formula & system & method & remark & O K-edge XANES onset energy at σ = 0.25 Mb [eV] & O K-edge absorption centroid position in the 528–548 eV window [eV] & oxygen K-edge absorption peak energy (1st of 2 peaks) [eV] & hν at the 2nd of 2 O K-edge absorption maxima [eV] \\
\hline
amorphous InGaZnO4 & O atom (neighbours In at 2.06 Å (which has 4 O), Zn at 2.16 Å (5 O), In at 2.21 Å (6 O), In at 2.24 Å (6 O)), defect-free, quenched sample 8, 1 eV broadening, energy scale calibrated to ZnO's measured peak & LAK with a full core hole on r2SCAN geometries & such values missed their lab check; a learned potential made the glass & 531.26 & 538.29 & 533.4 & 537.8 \\